DFT results

formula & symmetry & case & functional & remark & ΔE$_f$ [eV/atom] & measured \\
\hline
IrCuAl6 & P-6m2 & - & r2SCAN & - & -0.34 & - \\
HgZnAsI & P3m1, no. 156 & - & PBEsol+D3(BJ) & - & -0.15 & - \\
GeZrO$_4$ & P$\bar{4}$m2, no. 115 & - & BLYP & - & -2.34 & - \\
Zr3Ag3Hg2 & Pmm2 & - & PET-OMat-S (machine-learned potential) & - & 0.02 & - \\
K2TaNbO6 & R3m & - & PBEsol & doubtful: it includes the strain energy of another functional's geometry & -2.78 & - \\
In$_2$Al$_2$SbAs$_3$ & R3m, no. 160 & - & PBE & doubtful: it includes the strain energy of another functional's geometry & -0.26 & - \\
anti-NiAs-type NbN & - & - & PBEsol & - & -1.37 & NbN (phase not stated): formation enthalpy = -59 kcal/mol (298 K) \\
Ti$_2$TaCo$_6$Pt$_3$ & Pmm2, no. 25 & - & r2SCAN & - & -0.36 & - \\
Cd$_5$HgS$_3$Te$_3$ & P3m1, no. 156 & - & PBE & - & -0.44 & - \\
BAlAsSb & R3m, no. 160 & - & PET-OMAD-S (machine-learned potential) & - & 0.05 & - \\
NiAs$_2$O$_6$ & P$\bar{3}$1m, no. 162 & - & WC & - & -1.08 & - \\
Al$_2$SeS & P$\bar{3}$m1, no. 164 & - & MACE-MPA-0+D3(BJ) (machine-learned potential) & - & -0.77 & - \\
Li$_3$Hf$_2$Ir$_3$B & R3m, no. 160 & - & PBEsol & - & -0.40 & - \\
Ni2NH & P-4m2 & - & PBE & doubtful: it includes the strain energy of another functional's geometry & 0.19 & - \\
Li$_2$LaAl & Fm$\bar{3}$m, no. 225 & - & MACE-MPA-0 (machine-learned potential) & - & -0.18 & - \\
MgHg$_3$Se$_4$ & Pm, no. 6 & - & AM05 & doubtful: it includes the strain energy of another functional's geometry & -0.47 & - \\
Nb2PAsS6 & Cm & - & PBE & doubtful: it includes the strain energy of another functional's geometry & -0.48 & - \\
WMoSi$_4$ & Cmme, no. 67 & - & LAK & doubtful: it includes the strain energy of another functional's geometry & -0.29 & - \\
InAl$_2$GaAs$_3$Sb & P1, no. 1 & P1 order with 58% unlike pairs & PET-MAD-S 1.6 (machine-learned potential) & - & -0.42 & - \\
GaB$_2$P$_3$ & P3m1, no. 156 & - & r2SCAN & - & -0.25 & - \\
TaW & Cmmm, no. 65 & - & RPBE & doubtful: it includes the strain energy of another functional's geometry & -0.02 & - \\
Cs$_2$AgLaCl$_6$ & Fm$\bar{3}$m, no. 225 & - & PET-MAD-S 1.6 (machine-learned potential) & - & -2.19 & - \\
CaMgHfGe$_2$ & Cmmm, no. 65 & - & PBE & - & -0.49 & - \\
CoPt$_2$NiSi$_4$ & Pm, no. 6 & - & PBE & - & -0.61 & - \\
SnSc$_2$Se$_4$ & - & 2D slab & r2SCAN+rVV10 & - & -1.44 & - \\
Cu$_4$AuAgSn$_4$ & Pm, no. 6 & - & optB88-vdW & - & 0.10 & - \\
Mo$_2$S$_3$Se & - & 2D slab & r2SCAN+rVV10 & doubtful: it includes the strain energy of another functional's geometry & -0.91 & - \\
Ga2Cd3SnO8 & Cm & - & SevenNet-0 (machine-learned potential) & - & -1.35 & - \\
ScYO3 & Cm & - & PBEsol & - & -3.51 & - \\
MnGeSe3 & R3 & - & PBE & not the ground state & -0.25 & - \\
Ge$_2$Sc$_2$Te$_5$ & Cm, no. 8 & - & PBE & - & -0.68 & - \\
WMoIrPt & Pmm2, no. 25 & - & PBE & doubtful: it includes the strain energy of another functional's geometry & -0.30 & - \\